First-principles data

According to r2SCAN on r2SCAN+rVV10 geometries, substitutionally Nb-doped HfS₂ (P-3m1, 4.17% of Hf sites, 6.2×10²⁰ cm⁻³) (bulk layered crystal, periodic array of neutral dopants, at the undoped r2SCAN+rVV10 lattice, site symmetry 2/m, no spin-orbit coupling) (remark: not checked against measurements; another form is close in energy, and other methods may prefer it) has a calculated average energy of the lowest in-gap majority-spin Nb d state, referenced to the valence band maximum of 0.77 eV, a calculated bottom of the lowest majority-spin Nb d level in the gap (above the valence band edge) of 0.71 eV, a calculated upper edge of the lowest majority-spin Nb d impurity band in the gap above the valence band edge of 0.81 eV, a filling of the lowest majority-spin Nb d level in the gap of 100 % and a share on Nb of the lowest majority-spin Nb d level in the gap of 59 %.